Simulation summary

With r2SCAN + spin-orbit coupling, we obtain for Bi3InO7 in C2221 (remark: The undoped crystal's own electrons and holes change the coefficient by 10 μV/K or more up to 10¹⁹ per cm³ at 300 K, up to 10²⁰ at 600 K and up to 10²¹ at 900 K, and the second set's often at heavier doping and lower temperature too. Those values hang on the gap, and on giving electrons and holes the same relaxation time. r2SCAN usually makes a gap too narrow. HSE06 gives these bands a gap of 0.39 eV) a undoped Seebeck coefficient (a, 300 K) of -301 μV/K, a undoped Seebeck coefficient (a, 600 K) of -121 μV/K and a undoped Seebeck coefficient (b, 300 K) of -50 μV/K.

Calculations on YbAu in Pnma with DFT-r2SCAN yield a field gradient Vzz (Au) of 13.8 ×10²¹ V/m², a field gradient's asymmetry (Au) of 0.41, a quadrupole coupling size (Au) of 183 MHz and a highest NQR line (Au) of 93.8 MHz.

With DFT-r2SCAN, we obtain for CaHgGe in P6₃mc a field gradient Vzz (Hg) of 21.6 ×10²¹ V/m² and a field gradient's asymmetry (Hg) of 0.00.

With DFT-r2SCAN, we obtain for Sc₃PdAu₂ in P4/mmm a quadrupole coupling size (Au) of 18.9 MHz and a highest NQR line (Au) of 9.44 MHz.

Calculations on Li₈RhO₆ in R3̄ with r2SCAN shifted to the HSE06 gap yield a direct absorption at 589 nm of 19 per μm.

With DFT-HSE06, we obtain for Cs3CuCd2Br9 in P-3m1 a sizes of the largest moments within atomic spheres (Cu) of 0.58 μB.

With r2SCAN with HSE06 band edges, we obtain for V on Hf's site in HfTiO4 in P-1 (remark: further charges may be stable) an emission width at 300 K (hole capture at charge 0) of 0.64 eV.

With r2SCAN+rVV10 with HSE06 band edges, we obtain for CuCl (110) (F4̄3m) on top of Si₃Ge (112) (P4̄m2) [diamond structure (110)] (remark: this method missed its lab check) a conduction offset (film less substrate) of 0.49 eV.

With DFT-r2SCAN, we obtain for MgHgS2 in Pmc21 a quadrupole coupling size (Hg) of 25.3 MHz and a highest NQR line (Hg) of 12.7 MHz.

With r2SCAN+rVV10, we obtain for CsHgTe₂ in Cccm a quadrupole coupling size (Hg) of 60.3 MHz and a highest NQR line (Hg) of 31.5 MHz.

With r2SCAN+U, we obtain for Ba2CoIr3O12 in C2/m an elastic constant (C46) of 0.3 GPa.

With r2SCAN + spin-orbit coupling, we obtain for PdPt₄Cu in P4/mmm a magnetic anisotropy constant of -0.82 MJ/m³ and a magnetic anisotropy energy of -0.15 meV per magnetic atom.